Computed values

Cs2VCl4F2 in C2/m by r2SCAN+U+rVV10 shifted to the HSE06 gap → long-wavelength refractive index 1.76, high-frequency relative permittivity 3.10, 589 nm refractive index 1.80, birefringence in the long-wavelength limit 0.100, birefringence value (Δn) at λ = 589 nm 0.122, V-number 22
monoclinic BaCuSe2O6 in C2/c by r2SCAN shifted to the HSE06 gap → long-wavelength refractive index 1.78, high-frequency relative permittivity 3.17, 589 nm refractive index 1.81, birefringence in the long-wavelength limit 0.177, birefringence value (Δn) at λ = 589 nm 0.198, V-number 37
monoclinic USc2Rb2Se6 in C2/m by r2SCAN+rVV10 shifted to the HSE06 gap → long-wavelength refractive index 2.25, high-frequency relative permittivity 5.08, 589 nm refractive index 2.39, birefringence in the long-wavelength limit 0.209, birefringence value (Δn) at λ = 589 nm 0.298, direct-transition absorption onset at α = 1 × 10⁴ cm⁻¹ 2.44 eV
monoclinic RhBiSr2O6 in C2/m by r2SCAN shifted to the HSE06 gap → long-wavelength refractive index 3.17, high-frequency relative permittivity 10.0, 589 nm refractive index 3.15, birefringence in the long-wavelength limit 0.289, birefringence value (Δn) at λ = 589 nm 0.928, direct-transition absorption onset at α = 1 × 10⁴ cm⁻¹ 1.38 eV
tetragonal Ca2BaSbAs in P4mm by r2SCAN+rVV10 shifted to the HSE06 gap → long-wavelength refractive index 2.54, high-frequency relative permittivity 6.46, 589 nm refractive index 2.99, birefringence in the long-wavelength limit 0.014, birefringence value (Δn) at λ = 589 nm 0.015, direct-transition absorption onset at α = 1 × 10⁴ cm⁻¹ 2.40 eV
triclinic C12H8AgN3O3S in P-1 by r2SCAN+rVV10 shifted to the HSE06 gap → long-wavelength refractive index 1.93, high-frequency relative permittivity 3.74, 589 nm refractive index 2.01, birefringence in the long-wavelength limit 0.479, birefringence value (Δn) at λ = 589 nm 0.574, V-number 14
In2(O2)F6 in Fmmm by r2SCAN+rVV10 shifted to the HSE06 gap → long-wavelength refractive index 1.41, high-frequency relative permittivity 1.98, 589 nm refractive index 1.42, birefringence in the long-wavelength limit 0.106, birefringence value (Δn) at λ = 589 nm 0.110, V-number 72
Cs2LiMn(CN)6 in Fm-3m by r2SCAN shifted to the HSE06 gap → long-wavelength refractive index 1.66, high-frequency relative permittivity 2.75, 589 nm refractive index 1.68, direct-transition absorption onset at α = 1 × 10⁴ cm⁻¹ 4.77 eV, calculated blueshift of the absorption onset from the bandgap 2.24 eV, direct-transition absorption onset at α = 10 × 10⁴ cm⁻¹ 4.81 eV
NaHfAsSe in R3m by r2SCAN shifted to the HSE06 gap → long-wavelength refractive index 3.17, high-frequency relative permittivity 10.1, 589 nm refractive index 4.73, birefringence in the long-wavelength limit 0.583, birefringence value (Δn) at λ = 589 nm 1.725, direct-transition absorption onset at α = 1 × 10⁴ cm⁻¹ 1.96 eV
tetragonal MnK2GeSe4 in I-42m by r2SCAN+rVV10 shifted to the HSE06 gap → long-wavelength refractive index 2.29, high-frequency relative permittivity 5.26, 589 nm refractive index 2.44, birefringence in the long-wavelength limit 0.221, birefringence value (Δn) at λ = 589 nm 0.277, direct-transition absorption onset at α = 1 × 10⁴ cm⁻¹ 2.86 eV
rhombohedral WMnF6 in R-3 by r2SCAN+U shifted to the HSE06 gap → long-wavelength refractive index 1.58, high-frequency relative permittivity 2.50, 589 nm refractive index 1.61, birefringence in the long-wavelength limit 0.017, birefringence value (Δn) at λ = 589 nm 0.039, direct-transition absorption onset at α = 1 × 10⁴ cm⁻¹ 2.21 eV
FeV2Se4 in Cm by r2SCAN shifted to the HSE06 gap → long-wavelength refractive index 4.15, high-frequency relative permittivity 17.3, 589 nm refractive index 3.29, birefringence in the long-wavelength limit 0.429, birefringence value (Δn) at λ = 589 nm 0.209, direct-transition absorption onset at α = 1 × 10⁴ cm⁻¹ 0.79 eV
Ba8P3NCl4 in R-3m by r2SCAN+rVV10 shifted to the HSE06 gap → long-wavelength refractive index 2.28, high-frequency relative permittivity 5.22, 589 nm refractive index 2.64, birefringence in the long-wavelength limit 0.043, birefringence value (Δn) at λ = 589 nm 0.099, direct-transition absorption onset at α = 1 × 10⁴ cm⁻¹ 1.78 eV
cubic Rh4InLiO8 in F-43m by r2SCAN shifted to the HSE06 gap → long-wavelength refractive index 2.48, high-frequency relative permittivity 6.14, 589 nm refractive index 2.71, direct-transition absorption onset at α = 1 × 10⁴ cm⁻¹ 2.42 eV, calculated blueshift of the absorption onset from the bandgap 0.07 eV, direct-transition absorption onset at α = 10 × 10⁴ cm⁻¹ 2.69 eV
trigonal HgP2 in P-3m1 by r2SCAN+rVV10 shifted to the HSE06 gap → long-wavelength refractive index 4.41, high-frequency relative permittivity 19.5, 589 nm refractive index 3.41, birefringence in the long-wavelength limit 0.949, birefringence value (Δn) at λ = 589 nm 0.338, direct-transition absorption onset at α = 1 × 10⁴ cm⁻¹ 0.64 eV
monoclinic C12H16OSi in P21 by r2SCAN+rVV10 shifted to the HSE06 gap → long-wavelength refractive index 1.70, high-frequency relative permittivity 2.91, 589 nm refractive index 1.74, birefringence in the long-wavelength limit 0.138, birefringence value (Δn) at λ = 589 nm 0.167, V-number 28
TlSr2SbO6 in P21/c by r2SCAN shifted to the HSE06 gap → long-wavelength refractive index 2.09, high-frequency relative permittivity 4.36, 589 nm refractive index 2.20, birefringence in the long-wavelength limit 0.005, birefringence value (Δn) at λ = 589 nm 0.002, direct-transition absorption onset at α = 1 × 10⁴ cm⁻¹ 2.87 eV
Lu2MnSe4 in Fd-3m by r2SCAN+rVV10 shifted to the HSE06 gap → long-wavelength refractive index 2.51, high-frequency relative permittivity 6.30, 589 nm refractive index 2.70, direct-transition absorption onset at α = 1 × 10⁴ cm⁻¹ 3.11 eV, calculated blueshift of the absorption onset from the bandgap 0.98 eV, direct-transition absorption onset at α = 10 × 10⁴ cm⁻¹ 3.48 eV
alpha-AlLiSi2O6 by r2SCAN shifted to the HSE06 gap → long-wavelength refractive index 1.63, high-frequency relative permittivity 2.66, 589 nm refractive index 1.64, birefringence in the long-wavelength limit 0.012, birefringence value (Δn) at λ = 589 nm 0.012, V-number 88; vs observed: refractive index 1.666 (spodumene, at 589 nm), size of the birefringence 0.015 (spodumene (kunzite), single crystal, at 589 nm)
Rb2BeGeCl6 in R3m by r2SCAN+rVV10 shifted to the HSE06 gap → long-wavelength refractive index 1.73, high-frequency relative permittivity 2.98, 589 nm refractive index 1.76, birefringence in the long-wavelength limit 0.043, birefringence value (Δn) at λ = 589 nm 0.047, V-number 29
tetragonal ZnCaGe2N4 in I-4 by r2SCAN shifted to the HSE06 gap → long-wavelength refractive index 2.27, high-frequency relative permittivity 5.15, 589 nm refractive index 2.35, birefringence in the long-wavelength limit 0.046, birefringence value (Δn) at λ = 589 nm 0.040, V-number 20
monoclinic RuScCa2O6 in P21/c by r2SCAN shifted to the HSE06 gap → long-wavelength refractive index 2.31, high-frequency relative permittivity 5.32, 589 nm refractive index 2.48, birefringence in the long-wavelength limit 0.039, birefringence value (Δn) at λ = 589 nm 0.080, direct-transition absorption onset at α = 1 × 10⁴ cm⁻¹ 2.78 eV
orthorhombic CoCl2·H2O in Pna21 by r2SCAN+U+rVV10 shifted to the HSE06 gap → long-wavelength refractive index 1.75, high-frequency relative permittivity 3.08, 589 nm refractive index 1.78, birefringence in the long-wavelength limit 0.026, birefringence value (Δn) at λ = 589 nm 0.028, V-number 41
monoclinic FeOHCl in P21/c by r2SCAN+U+rVV10 shifted to the HSE06 gap → long-wavelength refractive index 1.80, high-frequency relative permittivity 3.24, 589 nm refractive index 1.83, birefringence in the long-wavelength limit 0.037, birefringence value (Δn) at λ = 589 nm 0.037, V-number 39
monoclinic Sn3Ca2SrTe6 in C2/m by r2SCAN+rVV10 shifted to the HSE06 gap → long-wavelength refractive index 3.29, high-frequency relative permittivity 10.8, 589 nm refractive index 4.20, birefringence in the long-wavelength limit 0.108, birefringence value (Δn) at λ = 589 nm 0.461, direct-transition absorption onset at α = 1 × 10⁴ cm⁻¹ 1.83 eV
monoclinic Li2B12H12 in P21/c by r2SCAN shifted to the HSE06 gap → long-wavelength refractive index 1.79, high-frequency relative permittivity 3.20, 589 nm refractive index 1.82, birefringence in the long-wavelength limit 0.018, birefringence value (Δn) at λ = 589 nm 0.019, V-number 43
cubic NpTbRb2O6 in Fm-3m by r2SCAN shifted to the HSE06 gap (remark: 4f levels left out) → long-wavelength refractive index 2.04, high-frequency relative permittivity 4.17, 589 nm refractive index 2.12, V-number 17, direct-transition absorption onset at α = 1 × 10⁴ cm⁻¹ 3.89 eV, calculated blueshift of the absorption onset from the bandgap 0.82 eV
orthorhombic InCuSb2S5 in Cmc21 by r2SCAN shifted to the HSE06 gap → long-wavelength refractive index 3.27, high-frequency relative permittivity 10.7, 589 nm refractive index 4.11, birefringence in the long-wavelength limit 0.395, birefringence value (Δn) at λ = 589 nm 0.508, direct-transition absorption onset at α = 1 × 10⁴ cm⁻¹ 1.85 eV
trigonal Cd2SrCl6 in P-31m by r2SCAN+rVV10 shifted to the HSE06 gap → long-wavelength refractive index 1.76, high-frequency relative permittivity 3.10, 589 nm refractive index 1.79, birefringence in the long-wavelength limit 0.012, birefringence value (Δn) at λ = 589 nm 0.013, V-number 40
orthorhombic MoGd3O7 in P212121 by r2SCAN+U shifted to the HSE06 gap → long-wavelength refractive index 2.22, high-frequency relative permittivity 4.94, 589 nm refractive index 2.35, birefringence in the long-wavelength limit 0.073, birefringence value (Δn) at λ = 589 nm 0.086, direct-transition absorption onset at α = 1 × 10⁴ cm⁻¹ 2.20 eV
K3GdCl6 in P21/c by r2SCAN+rVV10 shifted to the HSE06 gap → long-wavelength refractive index 1.58, high-frequency relative permittivity 2.49, 589 nm refractive index 1.59, birefringence in the long-wavelength limit 0.005, birefringence value (Δn) at λ = 589 nm 0.005, V-number 57
rhombohedral NbLa2CaO6 in R-3 by r2SCAN shifted to the HSE06 gap → long-wavelength refractive index 2.21, high-frequency relative permittivity 4.88, 589 nm refractive index 2.91, birefringence in the long-wavelength limit 0.141, birefringence value (Δn) at λ = 589 nm 0.321, direct-transition absorption onset at α = 1 × 10⁴ cm⁻¹ 2.09 eV